DFT results

Q: What does r²SCAN give for Ca6La6O3(BO3)8 (space group P-62m, #189)?
A: The formation energy from the elements is -3.28 eV/atom.

Task: estimate the r²SCANh result for RbAuO2 (space group Cmcm).
Answer: net magnetization 0.00 μB per atom

Task: estimate the r²SCAN+rVV10 result for Rb2KLuF6 (space group P21/c, #14) (remark: without LO-TO splitting).
Answer: highest Γ-point phonon frequency 490 cm⁻¹

Q: What does r²SCAN give for Li7Ge2 (space group Cmmm)?
A: The formation energy from the elements is -0.34 eV/atom.

Q: What does r²SCAN, from the optical spectrum give for AuZnIn (space group F-43m)?
A: The plasma frequency of the conduction electrons is 8.58 eV.

Task: estimate the r²SCAN with spin-orbit coupling result for K3Pb3Sn2SiH3 (space group P31m, #157).
Answer: r2SCAN VBM valley splitting 0.000 meV

Q: What does r²SCAN give for kyawthuite (BiSbO4) (space group C2/c)?
A: The high-frequency dielectric constant is 4.95, the min ω_opt(Γ) is 59 cm⁻¹ and the maximum zone-center phonon frequency with LO-TO splitting is 774 cm⁻¹.

Task: estimate the r²SCAN result for PaZrTc2 (space group Fm-3m, #225).
Answer: net magnetization 0.00 μB per atom

Experiment gives BaZrSi3O9 (P-6c2) a density of 3.82 g/cm³ (bazirite, natural mineral).
Task: estimate the r²SCAN+rVV10 result for BaZrSi3O9 (space group P-6c2).
Answer: D_calc 3.82 g/cc, decomposition energy (negative if stable) 0 meV atom⁻¹ and cohesive energy per atom 6.78 eV/atom

Q: What does r²SCAN+rVV10 give for HfZrAsBr2 (space group P3m1, #156)?
A: The net magnetization is 0.00 μB per atom.

Task: estimate the r²SCAN result for Sr2CuZnSi2 (space group P-6m2).
Answer: mean atomic volume 23.3 Å³/atom

Q: What does Boltzmann equation in PET-MAD (on a structure that the potential relaxed and DFT didn't) give for B3 MgTe (temperature: 300)?
A: The mean LTC at 300 K (phonon Boltzmann equation, machine-learned force field) is 17.00 W/(m K), the κph at 300 K along the most thermally conductive direction, from the BTE using a machine learning potential (MLP) is 17.00 W/(m K), the Boltzmann-transport lattice thermal conductivity κl along the poorest-conducting direction at 300 K from a machine-learned force field is 17 W/(m K), the max/min LTC anisotropy at 300 K (MLIP-BTE) is 1.00, the average isotopically pure lattice thermal conductivity at 300 K (BTE, machine-learning potential) is 17.90 W/(m K) and the average fractional linewidth Γ/ω at T = 300 K from the phonon BTE with an ML potential is 0.9 %.

Q: What does r²SCAN give for Pd2PtGa6 (space group P-3m1, #164)?
A: The net magnetization is 0.00 μB per atom.

Task: estimate the r²SCAN+rVV10, from the optical spectrum result for Ti2CF2 (space group R-3m, #166).
Answer: plasma frequency of the conduction electrons 4.25 eV

Task: estimate the r²SCAN+D4 result for ThNI (space group P4/nmm, #129).
Answer: computed E_gap 3.10 eV

Task: estimate the r²SCAN result for MoCu2Ga4 (space group I4/mmm, #139).
Answer: D_calc 7.81 g/cc, decomposition energy (negative if stable) 43 meV atom⁻¹, cohesive energy per atom 3.68 eV/atom and DOS at the Fermi level 0.26 per eV per atom

Q: What does a thermal average over PBEsol's bands (fitted to HSE06's) give for Ca4CdO5 (space group I4/m, #87) (carriers: electrons)?
A: The electron conductivity effective mass (HSE06) is 0.425 m0.

Task: estimate the r²SCAN result for Li2PtP (space group R3m) (wavelength: 633, thickness: 10).
Answer: smallest principal plasma frequency ħω_p 1.37 eV, R(633 nm) 56 %, −ε′/ε″ (633 nm) 0.79, lightness L* 75, a* value 3 and b* value 13

Task: estimate the r²SCAN result for KNaTiO3 (space group C2/c, #15).
Answer: net magnetization 0.00 μB per atom

Q: What does r²SCAN+D4 give for W2MoTe2Se4 (space group Amm2, #38)?
A: The mean atomic volume is 25.1 Å³/atom.

Q: What does HSE give for Y3InSb4O16 (space group P2/c, #13)?
A: The computed E_gap is 3.77 eV.

Q: What does r²SCAN give for LiCoAs (space group P-62m, #189)?
A: The net magnetization is 0.00 μB per atom.

Q: What does r²SCAN give for LiBeVO4 (space group Cmcm, #63) (temperature: 300)?
A: The phonon thermal conductivity along the c axis at 300 K from r2SCAN Boltzmann transport calculations is 15.05 W/(m K).

Task: estimate the r²SCAN result for TlNi2S3 (space group R-3m, #166).
Answer: optical dielectric constant calculated with r2SCAN 16.84

Q: What does r²SCAN give for Zr2Os5IrB (space group I4mm, #107)?
A: The formation energy from the elements is -0.37 eV/atom.

Q: What does HSE give for K2MoO3S (space group C2/m, #12)?
A: The computed Eg^dir is 3.99 eV.

Task: estimate the r²SCAN+rVV10 result for KSn2I4Br (space group I4/mcm, #140).
Answer: electron effective mass 0.52 m0

Task: estimate the r²SCAN+rVV10 result for YAlS3 (space group Ama2, #40).
Answer: hole effective mass in the heaviest direction 5.96 m0, splitting between the top two valence bands at the VBM 0.21 eV, smallest splitting between the lowest and next conduction bands near the conduction band minimum 0.00 eV, minimum energy spacing between the highest and second-highest valence bands near the band edge 0.10 eV, absolute CBM offset between spin channels 0.00 eV and magnitude of the exchange splitting of the valence band edge 0.00 eV

Task: estimate the AMSET in r²SCAN with spin-orbit coupling result for LiCu2VO4 (space group I-4, #82) (temperature: 900, carriers: electrons, doping: 19).
Answer: Seebeck coefficient calculated with AMSET at 900 K and an electron concentration of 10¹⁹ cm⁻³ -574 μV K⁻¹

Q: What does PBEsol with the coupling to phonons give for Hf2BeZnB (space group Amm2)?
A: The linear specific heat coefficient is 4.98 mJ/(mol K²).

Q: What does GW (G0W0@r²SCAN) give for Sn2OF2 (space group C2/m, #12) (start: r²SCAN)?
A: The computed E_gap is 4.38 eV.

Q: What does Boltzmann equation in PET-MAD, on a structure that the potential relaxed and DFT didn't give for KLaSe3 (space group Pmmn, #59) (temperature: 300)?
A: The mean LTC at 300 K (phonon Boltzmann equation, machine-learned force field) is 0.89 W/(m K), the κph at 300 K along the most thermally conductive direction, from the BTE using a machine learning potential (MLP) is 1.34 W/(m K), the Boltzmann-transport lattice thermal conductivity κl along the poorest-conducting direction at 300 K from a machine-learned force field is 0.65 W/(m K), the max/min LTC anisotropy at 300 K (MLIP-BTE) is 2.06, the average isotopically pure lattice thermal conductivity at 300 K (BTE, machine-learning potential) is 0.90 W/(m K) and the average fractional linewidth Γ/ω at T = 300 K from the phonon BTE with an ML potential is 7.0 %.